First-principles data

r2SCAN+rVV10 run on CaCe2Te4 [I-42d] finished: V/N = 31 Å3/atom
r2SCAN+U shifted to the HSE06 gap run on ReNiBaO6 [#5] finished: long-wavelength limit of the optical refractive index n_∞ = 2.23, clamped-ion dielectric permittivity ε(∞) = 4.99, index of refraction n for 589 nm light = 2.38, long-wavelength Δn = 0.220, birefringence at 589 nm = 0.302, lowest photon energy with direct absorption coefficient α_dir ≥ 1 μm⁻¹ = 2.76 eV
r2SCAN run on VBaS3 [#9] finished: electron effective mass m_e* along the b direction = 2.1 m₀, electron effective mass at 9° from [10−1] = 4.5 m₀, electron effective mass at 18° from [101] = 5.6 m₀
r2SCAN+rVV10 run on Os2La2Cl [#194] finished: mean imaginary dielectric constant ε₂ due to interband transitions at wavelengths of 800 to 2500 nm = 18
r2SCAN run on PdY3Se2 [#70] finished: mean Bader atomic volume of yttrium = 16.1 Å3, mean Bader atomic volume of palladium = 33.8 Å3, mean Bader atomic volume of selenium = 32.2 Å3
r2SCAN+U run on Cr3Co3Sb2O16 [#1] finished: effective valence band density of states (300 K) = 3.2e+20 per cm³, energy separation to the next valence band of the same spin = 0.09 eV, energy offset to the valence-band maximum of the other spin channel = 0.38 eV
r2SCAN run on AmSi2O2N2 [#1] finished: heat of formation = -2.2 eV per atom
r2SCAN run on ScPuO4 [R-3m] finished: net magnetization = 0.50 T